Simulation summary

When randomly placed Ru vacancies in RuAl (space group Pm-3m) (2.8 per 100 lattice sites, or 6% of the Ru sites) is calculated with r2SCAN on PBEsol geometries, the density of states at the Fermi level is 0.75 states/(eV atom). We ran r2SCAN+rVV10//rev-vdW-DF2 on the elementary step MoOCl4* → MoCl4* + O* on H-covered Mo(321) with 10.8 preadsorbed H atoms per nm² (1.11 nm² cell) (remark: the same calculation in rev-vdW-DF2 missed its lab check on clean surfaces' barriers; it may split as it lands; the barrier may be too high, as the path starts above the reactants' lowest state; the layer rearranges into a higher form than its reference, and a lower one may exist; further bonds break past the saddle) and found that its energy barrier for the surface reaction from the adsorbed initial state is 0.39 eV. When an O atom (bonded to 2 In and 1 Ga at 1.83 to 2.13 Å) in InGaZnO4 (amorphous, low density, 4.75 g/cm³) (defect-free, quenched sample 1) is calculated with r2SCAN with semicore states (remark: such values missed their lab check; a learned potential made the glass), the C_Q (e²qQ/h) of ¹⁷O is 5.93 MHz. When the reaction O-H* + Hf(MeCp)2Me(OMe) → O-Hf(MeCp)2Me* + MeOH (Hf(MeCp)2Me(OMe) = methoxo(methyl)bis(methylcyclopentadienyl)hafnium) on methylated amorphous SiO2 with 2.8 × 10¹⁴ Si-CH3/cm² and 1.4 × 10¹⁴ OH/cm² (SiOCH model) (1.45 nm² cell, gas at 10 Pa) is calculated with transition-state theory on ωB97M-V//r2SCAN+rVV10 (remark: r2SCAN+rVV10 missed its lab check on sticking probabilities; one patch of a glass that a learned potential made; the slab may have a lower form), the Arrhenius activation energy for reaction from the adsorbed state (250 °C) is 0.49 eV, the log10 of the first-order rate constant for reaction of the adsorbed species, in s⁻¹, at 250 °C is 7.3, the log10 kr (reverse reaction, kr in s⁻¹) at 250 °C is 10.6 and the log10 of the reaction probability per surface collision at 250 °C is -2.9. We ran rev-vdW-DF2 + harmonic transition-state theory on F out-diffusion at the Al/Rh-terminated RhAl(110) surface (1.3 F atoms/nm², from its most stable site 2.15 to 4.3 Å deep to that on the surface) (remark: not checked against measurements) and found that its log10 of the rate coefficient in 1/s at 200 °C is 9.7, its log10 of the rate coefficient in 1/s at 300 °C is 10.2 and its log10 of the rate coefficient in 1/s at 400 °C is 10.6. When gaseous BCl2(StBu) (name: (tert-butanethiolato)dichloroborane) is calculated with r2SCAN-D4//ωB97X-D3(BJ) (remark: not checked against measurements), the VIE is 9.36 eV, the adiabatic ionization energy is 8.90 eV, the adiabatic electron affinity (AEA) is 0.45 eV and the VDE (anion) is 1.51 eV. We ran LAK with a full core hole on r2SCAN geometries on an O atom (neighbours Zn at 1.89 Å (which has 4 O), Zn at 1.98 Å (4 O), In at 2.08 Å (6 O), In at 2.32 Å (6 O)) in amorphous In-Ga-Zn oxide (In:Ga:Zn = 5:1:3) (defect-free, quenched sample 3, 1 eV broadening, energy scale calibrated to ZnO's measured peak) (remark: not checked against measurements; a learned potential made the glass) and found that its O K-edge XANES peak height (absolute cross section, peak 1 of 4) is 0.81 Mb, its oxygen K-edge photoabsorption cross section at peak 2 of 4 is 0.79 Mb, its O K-edge NEXAFS cross section at the 3rd of 4 maxima is 0.73 Mb and its O K-edge XAS intensity at the top of peak 4 of 4 (as a cross section) is 0.37 Mb. We ran r2SCAN+rVV10 on a 5-layer stack of WS2 in AbA BcB CbC BaB AcA stacking (sites lettered from the bottom, anions in capitals) (remark: not checked against measurements) and found that its Eb per interface is 22.42 meV/Å², its Δφ (electrostatic potential in vacuum, above minus below) is -163.6 mV and its 2D polarization Pz (+z upward, normal to the layers) is -1.449 pC/m. We ran optB88-vdW//r2SCAN+rVV10 on the reaction Hf(NMe2)4 → Hf(NMe2)3* + NMe2* (Hf(NMe2)4 = tetrakis(dimethylamido)hafnium) at a full inhibitor layer of bis(dimethylamino)dimethylsilane (bound by SiMe2(NMe2)2 → SiC6H17N2* + ½ H2; 0.7 per nm²) on bare cobalt(0001) (1.47 nm² cell) (remark: not checked against measurements; an unconfirmed saddle; the inhibitors move aside, over an unknown barrier) and found that its TS energy relative to separated reactants is -1.44 eV and its activation barrier relative to the adsorbed state is 0.47 eV. We ran ωB97X-D3(BJ) on the vapor-phase abstraction reaction of MoOCl3 with hydrogen atoms producing MoOCl2 and HCl and found that its length of the first reactant's molybdenum–chlorine bond undergoing reaction is 2.24 angstrom, its MBO of the reacting Mo–Cl bond in reactant 1 is 1.09 and its Hirshfeld stockholder charge of the first reactant's molybdenum atom is 0.76 e. We ran HISS on defect complex of an oxygen vacancy and an added sulfur atom near the a-Al2O3/a-InGa3Zn2O8 heterointerface (0.3 Å into the amorphous InGa3Zn2O8 from interface 1) (remark: one site in one model; includes a wider rearrangement of the stack; the same calculation in HSE06 missed its lab check) and found that its Et − Ev (+2/0), a-InGa3Zn2O8 is 2.34 eV. We ran r²SCAN on BeSiZr (space group P63/mmc) (r2SCAN structure) and found that its (ρ₀λ)_a, constant mean free path is 43.3 ×10⁻¹⁶ Ω m², its (ρ₀λ)_c, constant mean free path is 39.8 ×10⁻¹⁶ Ω m² and its ρ×λ figure of merit (constant mean free path, from the isotropic average of the conductivity tensor) is 42.0 ×10⁻¹⁶ Ω m². When a C atom (bonded to 3 H and C) of intact adsorbed acetic acid on bare β-Si3N4(0001) (coverage 0.67 per nm²) is calculated with r2SCAN ΔSCF on r2SCAN+rVV10 geometries (remark: not checked against measurements; the surface is metastable, as it has a lower form; at best metastable, as a reacted form is lower), the ΔBE(C 1s) vs. C bonded to 3 H and C in AcOH(g) is -1.18 eV, the initial-state contribution to the C 1s core-level shift relative to C bonded to 3 H and C in gas-phase AcOH is 0.31 eV and the final-state contribution to the C 1s core-level shift relative to C bonded to 3 H and C in gas-phase AcOH is -1.49 eV. We ran scalar-relativistic r2SCAN on a neutral Y atom interacting with a neutral In atom in vacuum (lowest electronic state found, positive if the In end is positive) and found that its permanent dipole moment (PDM) at R = 0.7 Å is -4.27 D, its permanent dipole moment (PDM) at R = 0.8 Å is -5.09 D, its permanent dipole moment (PDM) at R = 0.9 Å is -5.48 D, its permanent dipole moment (PDM) at R = 1 Å is -6.06 D, its permanent dipole moment (PDM) at R = 1.1 Å is -6.58 D and its permanent dipole moment (PDM) at R = 1.2 Å is -6.84 D. When (Ca, Si)-codoped w-AlN with Ca on 8.33% and Si on 8.33% of cation sites ((0001) film at +2% biaxial strain, one quasi-random Al40Ca4Si4N48 cell) is calculated with r²SCAN (remark: the same calculation in r2SCAN+rVV10 missed its lab check), the electronic dielectric constant in the basal plane is 4.39 and the electronic contribution-only relative permittivity ε∞,33, 3 ∥ c is 4.52. When a surface Zn atom (bonded to 3 O, and to S of the adsorbate; 1.3 Å below the adsorbate-free surface's top heavy atom; one of 2 alike) beside the adsorbed product of the step OH* + EtSH → SEt* + H2O on hydroxylated wurtzite ZnO(0001) (5.6 bridging OH/nm²) (coverage 0.92 per nm²) is calculated with r2SCAN on r2SCAN+rVV10 geometries (remark: the slab has an unscreened polarization field; the product may have lower forms), the initial-state Bader charge of Zn (no core hole) is 1.18 e and the Bader charge of Zn with the core hole (hole charge included) is 1.72 e.